{"formula": "fcc Cu Σ3(112)[1-10] symmetric tilt GB with Cl solute", "case": "boundary loaded with 1.6 solute atoms per nm²", "xc": "RPBE", "remark": "the same calculation in r2SCAN missed its lab check", "segregation energy from its most stable site in bulk Cu (negative if bound) (most stable site) [eV]": -0.55}